Task: estimate the DFT-r2SCAN result for B substituting for Si in wadsleyite (Mg2SiO4) in Imma (1 in 4).
Answer: substitution energy 4.77 eV

Task: estimate the optPBE-vdW result for Sn replacing As (next to 3 As, 2 Mo and 1 V) in VMoAs4 in Cm (sublattice concentration 1/24).
Answer: substitution energy 0.66 eV

Task: estimate the DFT-HSE06 result for Cd replacing In in Zr4InN2 in Cmcm (sublattice concentration 1/4).
Answer: substitution energy 0.46 eV

Task: estimate the DFT-PBEsol result for Ti replacing Sc (site 3 of 4) in YSc4InN6 in P3m1 (sublattice concentration 1/12).
Answer: substitution energy 0.32 eV

Task: estimate the DFT-PBEsol result for N replacing O (site 1 of 4) in LaCrO4 in P21/c (sublattice concentration 1/16).
Answer: substitution energy 2.75 eV

Q: What does rev-vdW-DF2 give for Ga replacing Al (next to 3 Al, 8 Ru and 3 Ti) in Ti2Ru4PtAl3 in Cm (sublattice concentration 1/9) (remark: doubtful: it includes the strain energy of another functional's geometry)?
A: The substitution energy is 0.67 eV.

Q: What does DFT-r2SCAN give for Ni replacing Cu in YCu6O8Cl in Fm-3m (sublattice concentration 1/12)?
A: The substitution energy is -0.56 eV.

Task: estimate the DFT-r2SCAN result for F replacing O (site 4 of 4) in MgO8Cl2 in P21/c (sublattice concentration 1/32).
Answer: substitution energy -0.45 eV